First-principles data

We ran RPBE on Si substituting for Ni at the coincidence interface of Si-terminated NiSi2(111) with Ta-terminated WC-type TaN(0001) (antisite areal density 1/0.88 nm⁻², 7:12 coincidence-site supercell, twisted by 10.9°, with -1% and -1% strain on TaN) (remark: the same calculation in r2SCAN missed its lab check; an idealized interface, with no sites tried inside the TaN; the conductor would break within itself first) and found that its change in work of separation per antisite atom from the Rice–Wang model, antisite on the TaN fracture surface, negative for embrittlement is -0.28 eV.